DFT results

According to optB88-vdW//rev-vdW-DF2, the surface reaction CH3NC(CH3)O* + O* ⟶ CH3C(O)NCH2* + OH* on the Ir(111) slab (remark: the same calculation in rev-vdW-DF2 missed its lab check) has a reaction barrier referenced to the separately adsorbed reactants of 1.62 eV.

At the RPBE//rev-vdW-DF2 level, conversion of the ring substituent C(CH2)(CH3) to C(CH)(CH3) in adsorbed cyclo[C(C(CH2)(CH3))CHCHC(CH2)CHCH] by O*, with formation of OH*, on Ru(0001) shows a reaction barrier referenced to the separately adsorbed reactants of 1.50 eV.